Computed values

With RPBE, we obtain for interstitial nitrogen (N_i) diffusion in bcc niobium metal (path: the lowest for long-range travel) (remark: an unconfirmed saddle; the same calculation in PBEsol missed its lab check) a lowest principal value of the saddle's elastic dipole less the ground state's orientation average (positive if it expands the crystal) of -0.3 eV, a middle principal value of the saddle's elastic dipole less the ground state's orientation average (positive if it expands the crystal) of 4.2 eV and a highest principal value of the saddle's elastic dipole less the ground state's orientation average (positive if it expands the crystal) of 4.2 eV.

Calculations on N migration by the vacancy mechanism in alpha-quartz SiO2 (space group P3221) (path: the lowest for long-range travel along one line, on O's site, paired with a vacancy of O, charge -1) with HSE06 (remark: a rival form or path lies close; not checked against measurements) yield a lowest principal value of the saddle's elastic dipole less the ground state's orientation average (positive if it expands the crystal) of -14.5 eV, a middle principal value of the saddle's elastic dipole less the ground state's orientation average (positive if it expands the crystal) of 3.3 eV and a highest principal value of the saddle's elastic dipole less the ground state's orientation average (positive if it expands the crystal) of 6.1 eV.

With PBEsol, we obtain for interstitial antimony (Sb_i) diffusion in 4H-silicon carbide (path: the lowest for long-range travel within one plane, charge +3) (remark: a rival form or path lies close; not checked against measurements) a lowest principal value of the saddle's elastic dipole less the ground state's orientation average (positive if it expands the crystal) of -3.1 eV, a middle principal value of the saddle's elastic dipole less the ground state's orientation average (positive if it expands the crystal) of -2.8 eV and a highest principal value of the saddle's elastic dipole less the ground state's orientation average (positive if it expands the crystal) of 13.4 eV.

With RPBE, we obtain for the silver–vacancy pair moving on the tungsten sublattice in tungsten (space group No. 229) (path: the lowest for long-range travel) (remark: the same calculation in PBEsol missed its lab check) a lowest principal value of the saddle's elastic dipole less the ground state's orientation average (positive if it expands the crystal) of -2.9 eV, a middle principal value of the saddle's elastic dipole less the ground state's orientation average (positive if it expands the crystal) of 2.7 eV and a highest principal value of the saddle's elastic dipole less the ground state's orientation average (positive if it expands the crystal) of 5.8 eV.

With r2SCAN, we obtain for Zn migration by the vacancy mechanism in Rh (space group Fm-3m) (path: the lowest for long-range travel, on Rh's site, paired with a vacancy of Rh) (remark: a rival form or path lies close; the same calculation in PBEsol missed its lab check) a lowest principal value of the saddle's elastic dipole less the ground state's orientation average (positive if it expands the crystal) of -0.5 eV, a middle principal value of the saddle's elastic dipole less the ground state's orientation average (positive if it expands the crystal) of 0.6 eV and a highest principal value of the saddle's elastic dipole less the ground state's orientation average (positive if it expands the crystal) of 10.9 eV.

Calculations on C migration by the interstitial mechanism in monoclinic ZrO2 (space group P21/c) (path: the lowest for long-range travel within one plane, charge -2) with r2SCAN (remark: not checked against measurements) yield a lowest principal value of the saddle's elastic dipole less the ground state's orientation average (positive if it expands the crystal) of -6.0 eV, a middle principal value of the saddle's elastic dipole less the ground state's orientation average (positive if it expands the crystal) of 1.3 eV and a highest principal value of the saddle's elastic dipole less the ground state's orientation average (positive if it expands the crystal) of 9.6 eV.

Calculations on Au migration by the interstitial mechanism in wurtzite AlN (space group P63mc) (path: the lowest for long-range travel within one plane, charge -1) with PBEsol (remark: a rival form or path lies close; not checked against measurements) yield a lowest principal value of the saddle's elastic dipole less the ground state's orientation average (positive if it expands the crystal) of 0.6 eV, a middle principal value of the saddle's elastic dipole less the ground state's orientation average (positive if it expands the crystal) of 3.5 eV and a highest principal value of the saddle's elastic dipole less the ground state's orientation average (positive if it expands the crystal) of 6.6 eV.

Calculations on interstitial arsenic (As_i) diffusion in monoclinic hafnium dioxide (path: the lowest for long-range travel within one plane, charge -1) with PBEsol (remark: not checked against measurements) yield a lowest principal value of the saddle's elastic dipole less the ground state's orientation average (positive if it expands the crystal) of 3.4 eV, a middle principal value of the saddle's elastic dipole less the ground state's orientation average (positive if it expands the crystal) of 14.0 eV and a highest principal value of the saddle's elastic dipole less the ground state's orientation average (positive if it expands the crystal) of 29.9 eV.

Calculations on interstitial palladium (Pd_i) diffusion in zincblende SiGe (an ordered alloy, path: the lowest for long-range travel, charge 0) with r2SCAN (remark: not checked against measurements) yield a lowest principal value of the saddle's elastic dipole less the ground state's orientation average (positive if it expands the crystal) of -1.9 eV, a middle principal value of the saddle's elastic dipole less the ground state's orientation average (positive if it expands the crystal) of -0.1 eV and a highest principal value of the saddle's elastic dipole less the ground state's orientation average (positive if it expands the crystal) of 1.1 eV.

With HSE06, we obtain for the indium–vacancy pair moving on the silicon sublattice in diamond cubic silicon (space group No. 227) (path: the lowest for long-range travel, charge 0) (remark: the same calculation in r2SCAN missed its lab check) a lowest principal value of the saddle's elastic dipole less the ground state's orientation average (positive if it expands the crystal) of -9.1 eV, a middle principal value of the saddle's elastic dipole less the ground state's orientation average (positive if it expands the crystal) of -1.3 eV and a highest principal value of the saddle's elastic dipole less the ground state's orientation average (positive if it expands the crystal) of 13.1 eV.

Calculations on F migration by the interstitial mechanism in zinc-blende GaP (space group F-43m) (path: the lowest for long-range travel, charge -1) with HSE06 (remark: not checked against measurements) yield a lowest principal value of the saddle's elastic dipole less the ground state's orientation average (positive if it expands the crystal) of -6.0 eV, a middle principal value of the saddle's elastic dipole less the ground state's orientation average (positive if it expands the crystal) of 3.3 eV and a highest principal value of the saddle's elastic dipole less the ground state's orientation average (positive if it expands the crystal) of 3.3 eV.

Calculations on interstitial zinc (Zn_i) diffusion in diamond-cubic germanium (path: the lowest for long-range travel, charge +2) with PBEsol (remark: the same calculation in r2SCAN missed its lab check) yield a lowest principal value of the saddle's elastic dipole less the ground state's orientation average (positive if it expands the crystal) of 0.6 eV, a middle principal value of the saddle's elastic dipole less the ground state's orientation average (positive if it expands the crystal) of 2.1 eV and a highest principal value of the saddle's elastic dipole less the ground state's orientation average (positive if it expands the crystal) of 2.1 eV.

Calculations on Ge migration by the interstitial mechanism in InGaZnO4 (space group P2/m) (with its cations ordered, path: the lowest for long-range travel along one line, charge +2) with r2SCAN (remark: a rival form or path lies close; not checked against measurements) yield a lowest principal value of the saddle's elastic dipole less the ground state's orientation average (positive if it expands the crystal) of -0.8 eV, a middle principal value of the saddle's elastic dipole less the ground state's orientation average (positive if it expands the crystal) of 2.5 eV and a highest principal value of the saddle's elastic dipole less the ground state's orientation average (positive if it expands the crystal) of 6.7 eV.

Calculations on H migration by the interstitial mechanism in hcp Co (space group P63/mmc) (path: the lowest for long-range travel) with PBEsol (remark: a rival form or path lies close; the same calculation in RPBE missed its lab check) yield a lowest principal value of the saddle's elastic dipole less the ground state's orientation average (positive if it expands the crystal) of -0.3 eV, a middle principal value of the saddle's elastic dipole less the ground state's orientation average (positive if it expands the crystal) of 2.3 eV and a highest principal value of the saddle's elastic dipole less the ground state's orientation average (positive if it expands the crystal) of 3.1 eV.

Calculations on the chlorine–vacancy pair moving on the oxygen sublattice in C-type scandium(III) oxide (path: the lowest for long-range travel, charge +3) with r2SCAN (remark: a rival form or path lies close; not checked against measurements) yield a lowest principal value of the saddle's elastic dipole less the ground state's orientation average (positive if it expands the crystal) of -3.2 eV, a middle principal value of the saddle's elastic dipole less the ground state's orientation average (positive if it expands the crystal) of -0.8 eV and a highest principal value of the saddle's elastic dipole less the ground state's orientation average (positive if it expands the crystal) of 16.4 eV.

Calculations on the silicon–vacancy pair moving on the molybdenum sublattice in molybdenum (space group No. 229) (path: the lowest for long-range travel) with RPBE (remark: a rival form or path lies close; the same calculation in PBEsol missed its lab check) yield a lowest principal value of the saddle's elastic dipole less the ground state's orientation average (positive if it expands the crystal) of -4.2 eV, a middle principal value of the saddle's elastic dipole less the ground state's orientation average (positive if it expands the crystal) of 0.9 eV and a highest principal value of the saddle's elastic dipole less the ground state's orientation average (positive if it expands the crystal) of 2.8 eV.

Calculations on Al migration by the vacancy mechanism in wurtzite GaN (space group P63mc) (path: the lowest for long-range travel within one plane, on Ga's site, paired with a vacancy of Ga, charge -3) with PBEsol (remark: a rival form or path lies close; not checked against measurements) yield a lowest principal value of the saddle's elastic dipole less the ground state's orientation average (positive if it expands the crystal) of -12.0 eV, a middle principal value of the saddle's elastic dipole less the ground state's orientation average (positive if it expands the crystal) of -4.4 eV and a highest principal value of the saddle's elastic dipole less the ground state's orientation average (positive if it expands the crystal) of 4.1 eV.

With RPBE, we obtain for the oxygen–vacancy pair moving on the carbon sublattice in rocksalt titanium monocarbide (space group No. 225) (path: the lowest for long-range travel) (remark: a rival form or path lies close; not checked against measurements) a lowest principal value of the saddle's elastic dipole less the ground state's orientation average (positive if it expands the crystal) of -3.7 eV, a middle principal value of the saddle's elastic dipole less the ground state's orientation average (positive if it expands the crystal) of 4.7 eV and a highest principal value of the saddle's elastic dipole less the ground state's orientation average (positive if it expands the crystal) of 23.2 eV.

With HSE06, we obtain for the indium–vacancy pair moving on the boron sublattice in c-boron nitride (path: the lowest for long-range travel, charge -3) (remark: a rival form or path lies close; not checked against measurements) a lowest principal value of the saddle's elastic dipole less the ground state's orientation average (positive if it expands the crystal) of -12.5 eV, a middle principal value of the saddle's elastic dipole less the ground state's orientation average (positive if it expands the crystal) of -2.9 eV and a highest principal value of the saddle's elastic dipole less the ground state's orientation average (positive if it expands the crystal) of 17.5 eV.

With PBEsol, we obtain for the nitrogen–vacancy pair moving on the oxygen sublattice in bixbyite indium sesquioxide (space group No. 206) (path: the lowest for long-range travel, charge +1) (remark: a rival form or path lies close; not checked against measurements) a lowest principal value of the saddle's elastic dipole less the ground state's orientation average (positive if it expands the crystal) of 0.9 eV, a middle principal value of the saddle's elastic dipole less the ground state's orientation average (positive if it expands the crystal) of 3.5 eV and a highest principal value of the saddle's elastic dipole less the ground state's orientation average (positive if it expands the crystal) of 7.3 eV.

With HSE06, we obtain for interstitial cobalt (Co_i) diffusion in cubic diamond (carbon) (path: the lowest for long-range travel, charge +1) (remark: a rival form or path lies close; the same calculation in r2SCAN missed its lab check) a lowest principal value of the saddle's elastic dipole less the ground state's orientation average (positive if it expands the crystal) of -15.2 eV, a middle principal value of the saddle's elastic dipole less the ground state's orientation average (positive if it expands the crystal) of 14.2 eV and a highest principal value of the saddle's elastic dipole less the ground state's orientation average (positive if it expands the crystal) of 16.3 eV.

Calculations on W migration by the vacancy mechanism in fluorite-type CoSi2 (space group Fm-3m) (path: the lowest for long-range travel, on Co's site, paired with a vacancy of Co) with PBEsol (remark: not checked against measurements) yield a lowest principal value of the saddle's elastic dipole less the ground state's orientation average (positive if it expands the crystal) of -2.0 eV, a middle principal value of the saddle's elastic dipole less the ground state's orientation average (positive if it expands the crystal) of 7.4 eV and a highest principal value of the saddle's elastic dipole less the ground state's orientation average (positive if it expands the crystal) of 12.6 eV.

With PBEsol, we obtain for interstitial boron (B_i) diffusion in rocksalt tantalum monocarbide (space group No. 225) (path: the lowest for long-range travel) (remark: a rival form or path lies close; not checked against measurements) a lowest principal value of the saddle's elastic dipole less the ground state's orientation average (positive if it expands the crystal) of -5.3 eV, a middle principal value of the saddle's elastic dipole less the ground state's orientation average (positive if it expands the crystal) of -1.1 eV and a highest principal value of the saddle's elastic dipole less the ground state's orientation average (positive if it expands the crystal) of 23.5 eV.

With HSE06, we obtain for interstitial indium (In_i) diffusion in α-aluminium oxide (path: the lowest for long-range travel, charge +3) (remark: not checked against measurements) a lowest principal value of the saddle's elastic dipole less the ground state's orientation average (positive if it expands the crystal) of -11.8 eV, a middle principal value of the saddle's elastic dipole less the ground state's orientation average (positive if it expands the crystal) of 0.7 eV and a highest principal value of the saddle's elastic dipole less the ground state's orientation average (positive if it expands the crystal) of 40.3 eV.

Calculations on interstitial copper (Cu_i) diffusion in HZO (space group No. 7) (an ordered alloy, path: the lowest for long-range travel along one line, charge +1) with r2SCAN (remark: a rival form or path lies close; not checked against measurements) yield a lowest principal value of the saddle's elastic dipole less the ground state's orientation average (positive if it expands the crystal) of -2.5 eV, a middle principal value of the saddle's elastic dipole less the ground state's orientation average (positive if it expands the crystal) of 1.8 eV and a highest principal value of the saddle's elastic dipole less the ground state's orientation average (positive if it expands the crystal) of 13.1 eV.

Calculations on Ga migration by the interstitial mechanism in cubic Y2O3 (space group Ia-3) (path: the lowest for long-range travel, charge +1) with HSE06 (remark: a rival form or path lies close; not checked against measurements) yield a lowest principal value of the saddle's elastic dipole less the ground state's orientation average (positive if it expands the crystal) of 2.5 eV, a middle principal value of the saddle's elastic dipole less the ground state's orientation average (positive if it expands the crystal) of 4.4 eV and a highest principal value of the saddle's elastic dipole less the ground state's orientation average (positive if it expands the crystal) of 8.6 eV.

With r2SCAN, we obtain for interstitial bromine (Br_i) diffusion in β-gallia (space group No. 12) (path: the lowest for long-range travel along one line, charge +1) (remark: not checked against measurements) a lowest principal value of the saddle's elastic dipole less the ground state's orientation average (positive if it expands the crystal) of -9.8 eV, a middle principal value of the saddle's elastic dipole less the ground state's orientation average (positive if it expands the crystal) of -5.2 eV and a highest principal value of the saddle's elastic dipole less the ground state's orientation average (positive if it expands the crystal) of 3.6 eV.

Calculations on Mg migration by the interstitial mechanism in rutile GeO2 (space group P42/mnm) (path: the lowest for long-range travel along one line, charge +2) with HSE06 (remark: not checked against measurements) yield a lowest principal value of the saddle's elastic dipole less the ground state's orientation average (positive if it expands the crystal) of 0.3 eV, a middle principal value of the saddle's elastic dipole less the ground state's orientation average (positive if it expands the crystal) of 2.5 eV and a highest principal value of the saddle's elastic dipole less the ground state's orientation average (positive if it expands the crystal) of 2.5 eV.

Calculations on interstitial hydrogen (H_i) diffusion in rocksalt titanium mononitride (space group No. 225) (path: the lowest for long-range travel) with r2SCAN (remark: a rival form or path lies close; not checked against measurements) yield a lowest principal value of the saddle's elastic dipole less the ground state's orientation average (positive if it expands the crystal) of -0.1 eV, a middle principal value of the saddle's elastic dipole less the ground state's orientation average (positive if it expands the crystal) of 0.5 eV and a highest principal value of the saddle's elastic dipole less the ground state's orientation average (positive if it expands the crystal) of 0.5 eV.

With PBEsol, we obtain for O migration by the interstitial mechanism in zinc-blende ZnS (space group F-43m) (path: the lowest for long-range travel, charge 0) (remark: not checked against measurements) a lowest principal value of the saddle's elastic dipole less the ground state's orientation average (positive if it expands the crystal) of -1.4 eV, a middle principal value of the saddle's elastic dipole less the ground state's orientation average (positive if it expands the crystal) of -0.4 eV and a highest principal value of the saddle's elastic dipole less the ground state's orientation average (positive if it expands the crystal) of 2.0 eV.

With RPBE, we obtain for the indium–vacancy pair moving on the titanium sublattice in C54 titanium disilicide (path: the lowest for long-range travel along one line) (remark: a rival form or path lies close; not checked against measurements) a lowest principal value of the saddle's elastic dipole less the ground state's orientation average (positive if it expands the crystal) of 0.1 eV, a middle principal value of the saddle's elastic dipole less the ground state's orientation average (positive if it expands the crystal) of 8.7 eV and a highest principal value of the saddle's elastic dipole less the ground state's orientation average (positive if it expands the crystal) of 15.8 eV.

With RPBE, we obtain for F migration by the interstitial mechanism in MnP-type NiSi (space group Pnma) (path: the lowest for long-range travel along one line) (remark: a rival form or path lies close; not checked against measurements) a lowest principal value of the saddle's elastic dipole less the ground state's orientation average (positive if it expands the crystal) of -11.1 eV, a middle principal value of the saddle's elastic dipole less the ground state's orientation average (positive if it expands the crystal) of 0.7 eV and a highest principal value of the saddle's elastic dipole less the ground state's orientation average (positive if it expands the crystal) of 3.8 eV.